Calculated properties

Hg$_2$InLiS$_2$Se$_2$ [C2], 1/1 SL / DFT-HSE06 / computed band gap 1.48 eV
Pd$_2$Pt$_2$V [P4/m], 1/1 SL / optB86b-vdW / computed band gap 0.00 eV